Task: estimate the DFT (r2SCAN) result for Ge substituting for Sn in Cd2SnO4 (space group Pbam) (1 in 4).
Answer: a-axis length 5.565 Å, b 9.866 Å, lattice constant c 3.158 Å, average distance from the dopant site to its 6 nearest neighbors 1.949 Å and volume change per atom -2.356 %

Q: What does r2SCAN+D3(BJ) give for S₃SeTaW (space group Pm)?
A: The a-axis length is 5.694 Å, the b is 3.281 Å and the lattice constant c is 12.40 Å.

Task: estimate the DFT (r2SCAN) result for cubic perovskite CsF₃V.
Answer: a-axis length 4.266 Å

Task: estimate the DFT (r2SCAN) result for Zr2Co6B (space group Fm-3m).
Answer: a-axis length 7.522 Å

Q: What does DFT (r2SCAN) give for AgZn3GaS5 (space group P1)?
A: The a-axis length is 6.339 Å, the b is 6.667 Å and the lattice constant c is 10.19 Å.

Q: What does DFT-PBEsol give for S incorporated on the O sublattice (S_O) (site 2 of 2) in Ni₄O₈Sr (space group R3̄m) (substituted fraction x = 1/16) (remark: doubtful: the cells may differ in a second way, such as a distortion that only some of them made, so their differences needn't come from the stated change)?
A: The a-axis length is 5.676 Å, the lattice constant c is 17.67 Å, the average distance from the dopant site to its 3 nearest neighbors is 2.196 Å and the volume change per atom is 0.894 %.

Q: What does hybrid DFT (HSE06) give for La incorporated on the Y sublattice (La_Y) in y-O₇Si₂Y₂ (substituted fraction x = 1/8)?
A: The a-axis length is 5.066 Å, the b is 8.130 Å, the lattice constant c is 7.389 Å, the average distance from the dopant site to its 7 nearest neighbors is 2.458 Å and the volume change per atom is 1.965 %.

Q: What does DFT (r2SCAN) give for Sr substituting for Ba (6-fold site) in Ba4RhO6 (space group I4/mmm) (1 in 12)?
A: The a-axis length is 3.975 Å, the lattice constant c is 24.09 Å and the volume change per atom is -1.073 %.

Q: What does DFT (r2SCAN) give for vanadium incorporated on the Mo sublattice (next to 2 N) in CMo₃N₃Ta₃ (space group P4mm) (substituted fraction x = 1/12)?
A: The a-axis length is 3.045 Å, the lattice constant c is 12.58 Å, the average distance from the dopant site to its 2 nearest neighbors is 2.112 Å and the volume change per atom is -0.426 %.

Task: estimate the DFT (r2SCAN) result for Ga incorporated on the Ta sublattice (Ga_Ta) in α-CTa₂ (space group P3̄m1) (dopant: Ga, 16.7%).
Answer: a-axis length 3.096 Å, lattice constant c 4.943 Å, average distance from the dopant site to its 3 nearest neighbors 2.386 Å and volume change per atom -0.951 %

Q: What does DFT (r2SCAN) give for Pb incorporated on the Sn sublattice (Pb_Sn) (7-fold site) in Pt₃Sn₄ (space group R3̄m) (dopant: Pb, 6.25%)?
A: The a-axis length is 4.305 Å, the lattice constant c is 28.04 Å, the average distance from the dopant site to its 7 nearest neighbors is 2.950 Å and the volume change per atom is 0.806 %.

Q: What does DFT (r2SCAN) give for HfN₆Ta₃ (space group P2₁/m)?
A: The a-axis length is 8.541 Å, the b is 3.075 Å and the lattice constant c is 8.711 Å.